1. TiCu2 [P63/mmc]: EAM (force field) (remark: without LO-TO splitting) maximum zone-center phonon frequency (no LO-TO splitting) 358 1/cm
2. BeZn3S2Se2 [R3m, rhombohedral]: SevenNet-0 (machine-learned potential) (remark: without LO-TO splitting) maximum zone-center phonon frequency (no LO-TO splitting) 554 1/cm
3. MgHfNi2Bi2 [I-42d]: PBEsol (remark: without LO-TO splitting) maximum zone-center phonon frequency (no LO-TO splitting) 236 1/cm
4. ZnNbF6 [P312, trigonal]: PBEsol (remark: without LO-TO splitting) maximum zone-center phonon frequency (no LO-TO splitting) 595 1/cm
5. RhClI2 [C2/m, monoclinic]: PET-MAD-S 1.6+D3(BJ) (machine-learned potential) (remark: without LO-TO splitting) maximum zone-center phonon frequency (no LO-TO splitting) 268 1/cm
6. V2CoNi2Si4 [I4mm, tetragonal]: PBEsol (remark: without LO-TO splitting) maximum zone-center phonon frequency (no LO-TO splitting) 385 1/cm
7. SrAgIn2 [R-3m, rhombohedral]: optPBE-vdW (remark: without LO-TO splitting) maximum zone-center phonon frequency (no LO-TO splitting) 134 1/cm
8. Ti4InGeN2 [P-6m2, hexagonal]: PET-OMAD-S (machine-learned potential) (remark: without LO-TO splitting) maximum zone-center phonon frequency (no LO-TO splitting) 599 1/cm